{"formula": "the gas-phase dissociative ionization e⁻ + LaCl2(NiPr2) → LaCl(NiPr2)⁺ + Cl + 2 e⁻", "xc": "r2SCAN-D4//ωB97X-D3(BJ)", "remark": "not checked against measurements", "thermochemical threshold energy at 0 K [eV]": 10.18}
{"formula": "gas-phase dissociative ionization e⁻ + BMe3(OMe2) → BMe2(OMe2) + CH3⁺ + 2 e⁻", "xc": "B2GP-PLYP-D3(BJ)//ωB97X-D3(BJ)", "remark": "not checked against measurements", "thermochemical threshold energy at 0 K [eV]": 13.91}
{"formula": "gas-phase dissociative electron attachment e⁻ + GeH(NMe2)2 → GeH(NMe2)⁻ + NMe2", "xc": "CCSD(T)//ωB97X-D3(BJ)", "remark": "not checked against measurements", "thermochemical threshold energy at 0 K [eV]": 1.05}
{"formula": "gas-phase dissociative ionization e⁻ + Ti(NCO)(NMe2)3 → Ti(NMe2)3⁺ + NCO + 2 e⁻", "xc": "ωB97M-V//ωB97X-D3(BJ)", "remark": "not checked against measurements", "thermochemical threshold energy at 0 K [eV]": 10.56}